{"compound": "clean Ru(0001) surface versus an a-HfO2 surface with 6.7 OH groups per nm²", "system": "initial uptake of MoO2Cl2 after the inhibitor (dimethylamino)trimethylsilane (100 Pa; a layer with a one-molecule gap in each cell wherever it stays), at 10 Pa precursor", "method": "transition-state theory on rev-vdW-DF2//r²SCAN+rVV10 (no better than guessing on published processes)", "remark": "this method missed its lab check on sticking probabilities; first steps on ideal surfaces, not a film's selectivity; one patch of a glass that a learned potential made; this approach missed its lab check on selectivity; uptake on Ru(0001) may be too high", "log10 of the uptake rate on Ru(0001) over that on HfO2 (250 °C)": 0.6}